| Compound | System | Method | Remark | Net s spin on the atom (in its PAW sphere) [electrons] |
|---|---|---|---|---|
| InGaZnO<sub>4</sub> (amorphous, low density, 5.53 g/cm³) | H atom (neighbours Zn at 1.78 Å (which has 4 O), In at 2.15 Å (6 O); nearest O at 2.10 and 2.46 Å) at interstitial H (charge 0; as H on metal; nearest metals Zn at 1.8 Å, In at 2.2 Å, In at 3.0 Å, Zn at 3.1 Å and Zn at 3.3 Å) | HSE06 on r²SCAN geometries | a learned potential made the glass; the structure isn't a minimum in HSE06; this form is never the stable one in HSE06 | 0.228 |